First-principles data

HSE06 predicts that LiAg2CuSi2S6 [Pc, #7] has a theoretical VBM–CBM gap of 2.92 eV.
r²SCAN predicts that CaZrSb2 [P-3m1] has a theoretical VBM–CBM gap of 0.00 eV.
r2SCAN+U (on a learned potential's structures, which DFT didn't relax again where its forces were small, with any size correction from that potential's own relaxations) gives Ni7Al2O10 [P-1, #2] (ion: Cu, by: interstitial, directions: 1) an E_m (Cu_i, lowest-barrier path) of 3.80 eV.
r²SCAN gives Co7Ga [Fm-3m, #225] an incompressibility of 198 GPa.
r2SCAN+rVV10 gives Zn2AsCl [I-42d, #122] a density of 4.38 g/cm^3, a ΔE vs. competing phases of 45 meV/atom and an atomisation energy per atom of 2.55 eV/atom.
r²SCAN gives Zr8O3N2 [C2/m, #12] a modulus of elasticity in shear of 103 GPa and an elastic modulus of 260 GPa.
r2SCAN+rVV10 gives RhIn13Bi13 [R3, #146] a modulus of elasticity in shear of 12 GPa and an elastic modulus of 32 GPa.
the study of doping limits (r2SCAN+rVV10, against HSE06's band edges) gives Zn7BeSe8 [F-43m, #216] an E_pin(p-type) − E_VBM of -0.51 eV, an n-type doping limit below the conduction band minimum of 0.35 eV and a larger of the n-type and p-type doping limits of 0.35 eV.